Task: estimate the DFT-PBE result for the (010) surface plane of Cu2GeSe3 (Cc) (film 11.9 angstroms in thickness).
Answer: surface energy 0.3 J/m2

Task: estimate the MS2 result for the (001) surface plane of ordered GaP0.5As0.5 (C2/m) (film 13.4 angstroms in thickness) (remark: doubtful: it includes the strain energy of another functional's geometry).
Answer: surface energy 1.0 J/m2

Task: estimate the DFT (LDA) result for the (010) surface plane of MgAl4 (P-1) (film 9.4 angstroms in thickness) (remark: doubtful: it includes the strain energy of another functional's geometry).
Answer: surface energy 1.1 J/m2

Q: What does PET-MAD-S 1.6 (machine-learned potential) give for the (11-20) surface of Al3P2As (P3m1) (5.9 Å film)?
A: The surface energy is 1.0 J/m2.

Task: estimate the DFT (r2SCAN) result for the (100) surface plane of HfSi4C5 (I-4) (film 14.1 angstroms in thickness).
Answer: surface energy 3.8 J/m2

Task: estimate the PET-OMat-S (machine-learned potential) result for the (11-20) surface plane of ordered Mg0.5Zn0.5Te (P3m1) (film 6.6 angstroms in thickness).
Answer: surface energy 0.2 J/m2

Q: What does PET-OMat-S (machine-learned potential) give for the (100) surface of HfTiMo2Si4 (C2/m) (18.8 Å film)?
A: The surface energy is 2.0 J/m2.

Q: What does PBEsol+D3(BJ) give for the (11-20) surface plane of Si2CGe (P3m1) (film 3.5 angstroms in thickness) (remark: doubtful: it includes the strain energy of another functional's geometry)?
A: The surface energy is 0.7 J/m2.

Q: What does DFT-PBE give for the (11-20) surface plane of CuAlNCl (P3m1) (film 4.9 angstroms in thickness)?
A: The surface energy is 0.9 J/m2.

Q: What does DFT-PBE give for the (010) surface plane of ordered Ga0.5Al0.5As0.5P0.5 (Cm) (film 11.8 angstroms in thickness) (remark: doubtful: it includes the strain energy of another functional's geometry)?
A: The surface energy is 0.7 J/m2.

Task: estimate the MACE-MPA-0 (machine-learned potential) result for the (11-20) surface of Hg2ZnS2Se (P3m1) (6.2 Å film).
Answer: surface energy 0.2 J/m2

Q: What does DFT-PBE give for the (010) surface plane of PtNiSi2 (Pmc21) (film 11.7 angstroms in thickness)?
A: The surface energy is 2.0 J/m2.

Task: estimate the DFT-PBEsol result for the (110) surface plane of thortveitite (Sc2Si2O7) (C2/m) (film 5.1 angstroms in thickness).
Answer: surface energy 1.0 J/m2

Q: What does SevenNet-0 (machine-learned potential) give for the (110) surface plane of CoNiGeSi (Pmm2) (film 6.8 angstroms in thickness)?
A: The surface energy is 0.7 J/m2.

Q: What does DFT (r2SCAN) give for the (11-20) surface of InAlO3 (R3m) (9.8 Å film) (remark: doubtful: it includes the strain energy of another functional's geometry)?
A: The surface energy is 1.5 J/m2.

Task: estimate the DFT-PBEsol result for the (10-10) surface of SnPb2SeTe2 (P-3m1) (3.8 Å film).
Answer: surface energy 0.6 J/m2